formula	case	method	Bader charge on C in the ground state [e]	atoms-in-molecules (AIM) charge on C with the core vacancy present and its charge counted [e]	ΔN_Bader of the adsorbate (core-hole state minus ground state, overestimates charge transfer)
(101) surface of α-cristobalite SiO2 with a single-silanol density of 4.9 nm⁻²	C atom (in a molecule with no bond to the surface; bonded to 2 H and 2 C; one of 2 alike) of intact adsorbed (benzene)(1,3-cyclohexadiene)ruthenium, adsorbed at an areal density of 0.61/nm²	r2SCAN on r2SCAN+rVV10 geometries	0.05	-1.07	0.05